Calculated properties

unimolecular rate theory on ωB97M-V//PBE0-D3(BJ) predicts that gaseous SiO (10 Pa partial pressure, N2 buffer gas at 100 Pa) (remark: this method missed its lab check on main-group rates) has a log10 of an upper bound on the total one-step unimolecular decomposition rate in s⁻¹ (100 °C) of -104.3, a log10 of an upper bound on the total one-step unimolecular decomposition rate in s⁻¹ (200 °C) of -80.8, a log10 of an upper bound on the total one-step unimolecular decomposition rate in s⁻¹ (300 °C) of -65.5 and a log10 of an upper bound on the total one-step unimolecular decomposition rate in s⁻¹ (400 °C) of -54.8.
unimolecular rate theory on PBE0-D3(BJ) gives gaseous Ru(C6H6)(tmm) (10 Pa in 100 Pa of N2, tmm: trimethylenemethane) (remark: the same calculation in ωB97M-V missed its lab check on main-group rates) a log10 of an upper bound on the total one-step unimolecular decomposition rate in s⁻¹ (100 °C) of -20.7, a log10 of an upper bound on the total one-step unimolecular decomposition rate in s⁻¹ (200 °C) of -12.4, a log10 of an upper bound on the total one-step unimolecular decomposition rate in s⁻¹ (300 °C) of -7.0, a log10 of an upper bound on the total one-step unimolecular decomposition rate in s⁻¹ (400 °C) of -3.2 and a temperature at which an upper bound on the total one-step unimolecular decomposition rate reaches 0.01 s⁻¹ of 440 °C.
unimolecular rate theory on r2SCAN-D4//PBE0-D3(BJ) gives gaseous AlCpCl2 (10 Pa partial pressure, N2 buffer gas at 100 Pa) (remark: the same calculation in ωB97M-V missed its lab check on main-group rates) a log10 of an upper bound on the total one-step unimolecular decomposition rate in s⁻¹ (100 °C) of -25.4, a log10 of an upper bound on the total one-step unimolecular decomposition rate in s⁻¹ (200 °C) of -16.0, a log10 of an upper bound on the total one-step unimolecular decomposition rate in s⁻¹ (300 °C) of -9.9, a log10 of an upper bound on the total one-step unimolecular decomposition rate in s⁻¹ (400 °C) of -5.6 and a temperature at which an upper bound on the total one-step unimolecular decomposition rate reaches 0.01 s⁻¹ of 515 °C.
unimolecular rate theory on r2SCAN-D4//PBE0-D3(BJ) gives gaseous Ru(CH3)Cp(CO)2 (10 Pa in 100 Pa of N2) (remark: the same calculation in ωB97M-V missed its lab check on main-group rates) a log10 of an upper bound on the total one-step unimolecular decomposition rate in s⁻¹ (100 °C) of -11.5, a log10 of an upper bound on the total one-step unimolecular decomposition rate in s⁻¹ (200 °C) of -5.2, a log10 of an upper bound on the total one-step unimolecular decomposition rate in s⁻¹ (300 °C) of -1.0, a log10 of an upper bound on the total one-step unimolecular decomposition rate in s⁻¹ (400 °C) of 1.9 and a temperature at which an upper bound on the total one-step unimolecular decomposition rate reaches 0.01 s⁻¹ of 275 °C.
unimolecular rate theory on PBE0-D3(BJ) gives gaseous AlF3 (10 Pa partial pressure, N2 buffer gas at 100 Pa) (remark: the same calculation in ωB97M-V missed its lab check on main-group rates) a log10 of an upper bound on the total one-step unimolecular decomposition rate in s⁻¹ (100 °C) of -71.5, a log10 of an upper bound on the total one-step unimolecular decomposition rate in s⁻¹ (200 °C) of -53.6, a log10 of an upper bound on the total one-step unimolecular decomposition rate in s⁻¹ (300 °C) of -42.0 and a log10 of an upper bound on the total one-step unimolecular decomposition rate in s⁻¹ (400 °C) of -33.9.
unimolecular rate theory on CCSD(T)//PBE0-D3(BJ) predicts that gaseous HF (10 Pa partial pressure, N2 buffer gas at 100 Pa) (remark: the same calculation in ωB97M-V missed its lab check on main-group rates) has a log10 of an upper bound on the total one-step unimolecular decomposition rate in s⁻¹ (100 °C) of -71.6, a log10 of an upper bound on the total one-step unimolecular decomposition rate in s⁻¹ (200 °C) of -55.0, a log10 of an upper bound on the total one-step unimolecular decomposition rate in s⁻¹ (300 °C) of -44.2 and a log10 of an upper bound on the total one-step unimolecular decomposition rate in s⁻¹ (400 °C) of -36.7.
unimolecular rate theory on CCSD(T)//PBE0-D3(BJ) predicts that gaseous RuF4 (10 Pa partial pressure, N2 buffer gas at 100 Pa) (remark: the same calculation in ωB97M-V missed its lab check on main-group rates) has a log10 of an upper bound on the total one-step unimolecular decomposition rate in s⁻¹ (100 °C) of -30.7, a log10 of an upper bound on the total one-step unimolecular decomposition rate in s⁻¹ (200 °C) of -21.2, a log10 of an upper bound on the total one-step unimolecular decomposition rate in s⁻¹ (300 °C) of -15.1 and a log10 of an upper bound on the total one-step unimolecular decomposition rate in s⁻¹ (400 °C) of -10.9.
unimolecular rate theory on ωB97M(2)//PBE0-D3(BJ) predicts that gaseous CH3C(O)NCH2 (10 Pa partial pressure, N2 buffer gas at 100 Pa) (remark: the same calculation in ωB97M-V missed its lab check on main-group rates; faster routes may be missing) has a log10 of an upper bound on the total one-step unimolecular decomposition rate in s⁻¹ (100 °C) of -23.3, a log10 of an upper bound on the total one-step unimolecular decomposition rate in s⁻¹ (200 °C) of -14.4, a log10 of an upper bound on the total one-step unimolecular decomposition rate in s⁻¹ (300 °C) of -8.6, a log10 of an upper bound on the total one-step unimolecular decomposition rate in s⁻¹ (400 °C) of -4.8 and a temperature at which an upper bound on the total one-step unimolecular decomposition rate reaches 0.01 s⁻¹ of 505 °C.
unimolecular rate theory on CCSD(T)//PBE0-D3(BJ) predicts that gaseous SiClF3 (10 Pa partial pressure, N2 buffer gas at 100 Pa) (remark: the same calculation in ωB97M-V missed its lab check on main-group rates) has a log10 of an upper bound on the total one-step unimolecular decomposition rate in s⁻¹ (100 °C) of -51.3, a log10 of an upper bound on the total one-step unimolecular decomposition rate in s⁻¹ (200 °C) of -37.1, a log10 of an upper bound on the total one-step unimolecular decomposition rate in s⁻¹ (300 °C) of -28.0 and a log10 of an upper bound on the total one-step unimolecular decomposition rate in s⁻¹ (400 °C) of -21.7.
unimolecular rate theory on ωB97M-V//PBE0-D3(BJ) predicts that gaseous WO2F2 (10 Pa partial pressure, N2 buffer gas at 100 Pa) (remark: this method missed its lab check on main-group rates) has a log10 of an upper bound on the total one-step unimolecular decomposition rate in s⁻¹ (100 °C) of -63.0, a log10 of an upper bound on the total one-step unimolecular decomposition rate in s⁻¹ (200 °C) of -46.2, a log10 of an upper bound on the total one-step unimolecular decomposition rate in s⁻¹ (300 °C) of -35.4 and a log10 of an upper bound on the total one-step unimolecular decomposition rate in s⁻¹ (400 °C) of -28.0.
unimolecular rate theory on ωB97M(2)//PBE0-D3(BJ) predicts that gaseous Rh(Me-amd)(CO)2 (10 Pa in 100 Pa of N2, Me-amd: N,N'-dimethylacetamidinate) (remark: the same calculation in ωB97M-V missed its lab check on main-group rates) has a log10 of an upper bound on the total one-step unimolecular decomposition rate in s⁻¹ (100 °C) of -12.9, a log10 of an upper bound on the total one-step unimolecular decomposition rate in s⁻¹ (200 °C) of -6.3, a log10 of an upper bound on the total one-step unimolecular decomposition rate in s⁻¹ (300 °C) of -2.1, a log10 of an upper bound on the total one-step unimolecular decomposition rate in s⁻¹ (400 °C) of 0.9 and a temperature at which an upper bound on the total one-step unimolecular decomposition rate reaches 0.01 s⁻¹ of 300 °C.
unimolecular rate theory on ωB97M-V//PBE0-D3(BJ) gives gaseous Ru(EtCp)2 (10 Pa partial pressure, N2 buffer gas at 100 Pa) (remark: this method missed its lab check on main-group rates) a log10 of an upper bound on the total one-step unimolecular decomposition rate in s⁻¹ (100 °C) of -28.5, a log10 of an upper bound on the total one-step unimolecular decomposition rate in s⁻¹ (200 °C) of -18.3, a log10 of an upper bound on the total one-step unimolecular decomposition rate in s⁻¹ (300 °C) of -11.7, a log10 of an upper bound on the total one-step unimolecular decomposition rate in s⁻¹ (400 °C) of -7.0 and a temperature at which an upper bound on the total one-step unimolecular decomposition rate reaches 0.01 s⁻¹ of 555 °C.
unimolecular rate theory on r2SCAN-D4//PBE0-D3(BJ) predicts that gaseous Ir(acac)(CO)2 (10 Pa in 100 Pa of N2, acac: acetylacetonate) (remark: the same calculation in ωB97M-V missed its lab check on main-group rates) has a log10 of an upper bound on the total one-step unimolecular decomposition rate in s⁻¹ (100 °C) of -25.0, a log10 of an upper bound on the total one-step unimolecular decomposition rate in s⁻¹ (200 °C) of -15.8, a log10 of an upper bound on the total one-step unimolecular decomposition rate in s⁻¹ (300 °C) of -9.9, a log10 of an upper bound on the total one-step unimolecular decomposition rate in s⁻¹ (400 °C) of -5.7 and a temperature at which an upper bound on the total one-step unimolecular decomposition rate reaches 0.01 s⁻¹ of 520 °C.
unimolecular rate theory on ωB97M-V//PBE0-D3(BJ) predicts that gaseous Zr(N(CH3)2)4 (10 Pa partial pressure, N2 buffer gas at 100 Pa) (remark: this method missed its lab check on main-group rates) has a log10 of an upper bound on the total one-step unimolecular decomposition rate in s⁻¹ (100 °C) of -10.9, a log10 of an upper bound on the total one-step unimolecular decomposition rate in s⁻¹ (200 °C) of -5.9, a log10 of an upper bound on the total one-step unimolecular decomposition rate in s⁻¹ (300 °C) of -2.2, a log10 of an upper bound on the total one-step unimolecular decomposition rate in s⁻¹ (400 °C) of 0.6 and a temperature at which an upper bound on the total one-step unimolecular decomposition rate reaches 0.01 s⁻¹ of 305 °C.
unimolecular rate theory on CCSD(T)//PBE0-D3(BJ) gives gaseous Cl2 (10 Pa partial pressure, N2 buffer gas at 100 Pa) (remark: the same calculation in ωB97M-V missed its lab check on main-group rates) a log10 of an upper bound on the total one-step unimolecular decomposition rate in s⁻¹ (100 °C) of -24.6, a log10 of an upper bound on the total one-step unimolecular decomposition rate in s⁻¹ (200 °C) of -18.0, a log10 of an upper bound on the total one-step unimolecular decomposition rate in s⁻¹ (300 °C) of -13.7 and a log10 of an upper bound on the total one-step unimolecular decomposition rate in s⁻¹ (400 °C) of -10.7.
unimolecular rate theory on ωB97M-V//PBE0-D3(BJ) predicts that gaseous Ru(EtCp)(dmpd) (10 Pa in 100 Pa of N2, dmpd: 2,4-dimethylpentadienyl) (remark: this method missed its lab check on main-group rates) has a log10 of an upper bound on the total one-step unimolecular decomposition rate in s⁻¹ (100 °C) of -28.8, a log10 of an upper bound on the total one-step unimolecular decomposition rate in s⁻¹ (200 °C) of -18.6, a log10 of an upper bound on the total one-step unimolecular decomposition rate in s⁻¹ (300 °C) of -11.9, a log10 of an upper bound on the total one-step unimolecular decomposition rate in s⁻¹ (400 °C) of -7.2 and a temperature at which an upper bound on the total one-step unimolecular decomposition rate reaches 0.01 s⁻¹ of 560 °C.
unimolecular rate theory on r2SCAN-D4//PBE0-D3(BJ) predicts that gaseous TiBr4 (10 Pa partial pressure, N2 buffer gas at 100 Pa) (remark: the same calculation in ωB97M-V missed its lab check on main-group rates) has a log10 of an upper bound on the total one-step unimolecular decomposition rate in s⁻¹ (100 °C) of -30.0, a log10 of an upper bound on the total one-step unimolecular decomposition rate in s⁻¹ (200 °C) of -20.5, a log10 of an upper bound on the total one-step unimolecular decomposition rate in s⁻¹ (300 °C) of -14.4, a log10 of an upper bound on the total one-step unimolecular decomposition rate in s⁻¹ (400 °C) of -10.3 and a temperature at which an upper bound on the total one-step unimolecular decomposition rate reaches 0.01 s⁻¹ of 800 °C.
unimolecular rate theory on ωB97M-V//PBE0-D3(BJ) predicts that gaseous Al(iPr-amd)(CH3)2 (10 Pa in 100 Pa of N2, iPr-amd: N,N'-diisopropylacetamidinate) (remark: this method missed its lab check on main-group rates) has a log10 of an upper bound on the total one-step unimolecular decomposition rate in s⁻¹ (100 °C) of -22.2, a log10 of an upper bound on the total one-step unimolecular decomposition rate in s⁻¹ (200 °C) of -14.6, a log10 of an upper bound on the total one-step unimolecular decomposition rate in s⁻¹ (300 °C) of -9.4, a log10 of an upper bound on the total one-step unimolecular decomposition rate in s⁻¹ (400 °C) of -5.4 and a temperature at which an upper bound on the total one-step unimolecular decomposition rate reaches 0.01 s⁻¹ of 505 °C.
unimolecular rate theory on r2SCAN-D4//PBE0-D3(BJ) predicts that gaseous AlBrCl2 (10 Pa partial pressure, N2 buffer gas at 100 Pa) (remark: the same calculation in ωB97M-V missed its lab check on main-group rates) has a log10 of an upper bound on the total one-step unimolecular decomposition rate in s⁻¹ (100 °C) of -42.4, a log10 of an upper bound on the total one-step unimolecular decomposition rate in s⁻¹ (200 °C) of -30.7, a log10 of an upper bound on the total one-step unimolecular decomposition rate in s⁻¹ (300 °C) of -23.2 and a log10 of an upper bound on the total one-step unimolecular decomposition rate in s⁻¹ (400 °C) of -18.0.
unimolecular rate theory on ωB97M(2)//PBE0-D3(BJ) gives gaseous cyclo[C(CHCH3)CHCHCHCH] (10 Pa partial pressure, N2 buffer gas at 100 Pa) (remark: the same calculation in ωB97M-V missed its lab check on main-group rates; faster routes may be missing) a log10 of an upper bound on the total one-step unimolecular decomposition rate in s⁻¹ (100 °C) of -30.5, a log10 of an upper bound on the total one-step unimolecular decomposition rate in s⁻¹ (200 °C) of -20.5, a log10 of an upper bound on the total one-step unimolecular decomposition rate in s⁻¹ (300 °C) of -14.0, a log10 of an upper bound on the total one-step unimolecular decomposition rate in s⁻¹ (400 °C) of -9.4 and a temperature at which an upper bound on the total one-step unimolecular decomposition rate reaches 0.01 s⁻¹ of 660 °C.
unimolecular rate theory on CCSD(T)//PBE0-D3(BJ) gives gaseous Al(CH3)2F (10 Pa in 100 Pa of N2) (remark: the same calculation in ωB97M-V missed its lab check on main-group rates) a log10 of an upper bound on the total one-step unimolecular decomposition rate in s⁻¹ (100 °C) of -30.7, a log10 of an upper bound on the total one-step unimolecular decomposition rate in s⁻¹ (200 °C) of -20.4, a log10 of an upper bound on the total one-step unimolecular decomposition rate in s⁻¹ (300 °C) of -13.7, a log10 of an upper bound on the total one-step unimolecular decomposition rate in s⁻¹ (400 °C) of -9.0 and a temperature at which an upper bound on the total one-step unimolecular decomposition rate reaches 0.01 s⁻¹ of 645 °C.
unimolecular rate theory on PBE0-D3(BJ) predicts that gaseous RuOF3 (10 Pa in 100 Pa of N2) (remark: the same calculation in ωB97M-V missed its lab check on main-group rates; a ground state's spin is unsure) has a log10 of an upper bound on the total one-step unimolecular decomposition rate in s⁻¹ (100 °C) of -25.8, a log10 of an upper bound on the total one-step unimolecular decomposition rate in s⁻¹ (200 °C) of -17.3, a log10 of an upper bound on the total one-step unimolecular decomposition rate in s⁻¹ (300 °C) of -11.9, a log10 of an upper bound on the total one-step unimolecular decomposition rate in s⁻¹ (400 °C) of -8.3 and a temperature at which an upper bound on the total one-step unimolecular decomposition rate reaches 0.01 s⁻¹ of 705 °C.
unimolecular rate theory on ωB97M(2)//PBE0-D3(BJ) predicts that gaseous SiH3OC(CF3)(CHC(CF3)(O)) (10 Pa partial pressure, N2 buffer gas at 100 Pa) (remark: the same calculation in ωB97M-V missed its lab check on main-group rates; faster routes may be missing) has a log10 of an upper bound on the total one-step unimolecular decomposition rate in s⁻¹ (100 °C) of -8.8, a log10 of an upper bound on the total one-step unimolecular decomposition rate in s⁻¹ (200 °C) of -3.6, a log10 of an upper bound on the total one-step unimolecular decomposition rate in s⁻¹ (300 °C) of -0.2, a log10 of an upper bound on the total one-step unimolecular decomposition rate in s⁻¹ (400 °C) of 2.1 and a temperature at which an upper bound on the total one-step unimolecular decomposition rate reaches 0.01 s⁻¹ of 245 °C.
unimolecular rate theory on r2SCAN-D4//PBE0-D3(BJ) predicts that gaseous CH2CHCHCHCCH (10 Pa partial pressure, N2 buffer gas at 100 Pa) (remark: the same calculation in ωB97M-V missed its lab check on main-group rates; faster routes may be missing) has a log10 of an upper bound on the total one-step unimolecular decomposition rate in s⁻¹ (100 °C) of -34.8, a log10 of an upper bound on the total one-step unimolecular decomposition rate in s⁻¹ (200 °C) of -23.9, a log10 of an upper bound on the total one-step unimolecular decomposition rate in s⁻¹ (300 °C) of -16.7, a log10 of an upper bound on the total one-step unimolecular decomposition rate in s⁻¹ (400 °C) of -11.6 and a temperature at which an upper bound on the total one-step unimolecular decomposition rate reaches 0.01 s⁻¹ of 730 °C.